Simulation summary

r²SCAN run on diamond cubic silicon, Se_Si–H_i center, charge 0, C3v symmetry, local vibrational mode: the 2nd highest of 2, a bend or wag of H across its bond to Si, 2-fold degenerate (remark: a nearby empty level may soften the modes too much) finished: change in harmonic wavenumber upon deuteration at the defect's H site = -228.1 cm^-1, ν(H)/ν(D) (harmonic, H → D at the defect) = 1.398